Computed values

crystalline InGaZnO4 (R3m) containing 7.7×10²⁰ cm⁻³ of substitutional Nb on 6.25% of the In positions, Ga and Zn separated into different layers, periodic neutral dopants, undoped r2SCAN lattice parameters, site sym. 3m, w/o SOC / r2SCAN (remark: not checked against measurements; another form is close in energy, and other methods may prefer it; its carriers are neither clearly free nor bound) / average energy of the next-to-lowest majority-spin Nb d band within the conduction band, from the valence band edge: 3.22 eV / bottom of the second-lowest majority-spin Nb d level in the conduction band above the valence band edge: 3.20 eV / top of the second-lowest majority-spin Nb d level in the conduction band above the valence band edge: 3.34 eV / filling of the second-lowest majority-spin Nb d level in the conduction band: 0.0 % / second-lowest majority-spin Nb d conduction-band level weight on Nb: 71 %